Crystal, System, Theory, Remark, Shortest distance from O to the nearest O [Å], Shortest distance from O to the nearest Si [Å], Shortest distance from O to the nearest Ti [Å], Shortest distance from Si to the nearest Si [Å], Shortest distance from Si to the nearest Ti [Å], Shortest distance from Ti to the nearest Ti [Å]
Ti72Si18O10 with an amorphous structure, quenched from the melt, PBEsol, a learned potential made the glass, 2.35, 2.82, 1.92, 2.45, 2.43, 2.23